First-principles data

DFT (LDA) run on CoAgAl2 (space group P4/mmm), (110) surface, 8.1 Å film finished: mean density of states in a window of roughly ±0.2 eV centred on EF = 0.493 states/eV per atom, largest atomic spin magnetic moment = 0.001 μB
DFT-r2SCAN run on AgCoNiAl3 (space group P3m1), (11-20) surface, 6.3 Å film finished: mean density of states in a window of roughly ±0.2 eV centred on EF = 0.638 states/eV per atom
DFT-PBEsol run on TiW₇ (010) surface (space group Cmmm, #65), 4.5 Å film (remark: doubtful) finished: mean density of states in a window of roughly ±0.2 eV centred on EF = 1.261 states/eV per atom
DFT-PBEsol run on MoFeAl (space group I4mm), (100) surface, 4.2 Å film (remark: doubtful) finished: mean density of states in a window of roughly ±0.2 eV centred on EF = 1.235 states/eV per atom
DFT-PBEsol run on MnCo (11-20) surface (space group P-6m2, #187), 3.7 Å film (remark: doubtful) finished: mean density of states in a window of roughly ±0.2 eV centred on EF = 2.295 states/eV per atom
DFT (LDA) run on FeCo3 (space group Pm-3m) finished: mean density of states in a window of roughly ±0.2 eV centred on EF = 1.102 states/eV per atom, mean Fermi speed = 3.016 10⁵ m/s, spin polarization near the Fermi level = -66.62 %, largest atomic spin magnetic moment = 2.542 μB
DFT-r2SCAN run on zirconium(IV) telluride (space group P-3m1, #164), two-dimensional structure, 1 layer finished: mean density of states in a window of roughly ±0.2 eV centred on EF = 0.282 states/eV per atom
DFT-r2SCAN run on ordered Zr₀.₅Ti₀.₅N (11-20) surface (space group P-6m2, #187), 9.2 Å film finished: mean density of states in a window of roughly ±0.2 eV centred on EF = 0.449 states/eV per atom
DFT-PBEsol run on Ni₂InSb (space group Pmn2₁, #31) finished: mean density of states in a window of roughly ±0.2 eV centred on EF = 0.378 states/eV per atom
DFT-PBEsol run on orthorhombic nickel monogermanide (100) surface (space group Pnma, #62), 5.4 Å film finished: mean density of states in a window of roughly ±0.2 eV centred on EF = 0.683 states/eV per atom
DFT-PBEsol run on alpha-Ta2C (space group P-3m1), (11-20) surface, 7.7 Å film finished: mean density of states in a window of roughly ±0.2 eV centred on EF = 0.635 states/eV per atom
DFT (LDA) run on rock-salt ThN (space group Fm-3m) finished: mean density of states in a window of roughly ±0.2 eV centred on EF = 0.462 states/eV per atom, mean Fermi speed = 7.423 10⁵ m/s
DFT-PBE run on ordered W₀.₅Mo₀.₅ (010) surface (space group Cmmm, #65), 6.7 Å film (remark: doubtful) finished: mean density of states in a window of roughly ±0.2 eV centred on EF = 1.083 states/eV per atom
DFT-PBE run on CsCl-type nickel monoaluminide (110) surface, 4.1 Å film finished: mean density of states in a window of roughly ±0.2 eV centred on EF = 0.741 states/eV per atom
DFT-r2SCAN run on Co₂NiSi₆ (100) surface (space group Immm, #71), 3.8 Å film finished: mean density of states in a window of roughly ±0.2 eV centred on EF = 0.489 states/eV per atom
DFT-PBE run on palladium diselenide (001) surface (space group Pa-3, #205), 12.4 Å film (remark: doubtful) finished: mean density of states in a window of roughly ±0.2 eV centred on EF = 0.477 states/eV per atom